1. gaseous SiH3(dmae), name: (2-dimethylaminoethoxy)silane: ωB97M-V//ωB97X-D3(BJ) energy change on relaxation and rearrangement of the cation after vertical ionization -1.25 eV